First-principles data

[B3LYP-D4/C-PCM] first transition state (TS1) for OH⁻ attack on Si(OH)3-N(CH3)2 (a cluster representing SiCN) leading to Si–N bond rupture in water, 3 further explicit waters, etchant at 1 mol/L, associative path; at this point: Si-O forms and 2 H transfers: r(Si–N_leaving) = 1.973 Å, imag. freq. (abs. value) = 195 1/cm, length of the forming Si–O bond = 2.111 Å, angle θ between the incipient bond and the bond to the leaving group (LG) = 172 °
[r²SCAN+rVV10] HfF4(100) + 1 HfF4 unit, reaction HfBr* + F* + HBr(g) → HfBr2* + HF(g) at the added Hf atom (originally bonded to 6 F), simulation cell with a 1.52 nm² cross-section parallel to the surface (remark: not checked against measurements): ligand-uptake reaction energy = 0.27 eV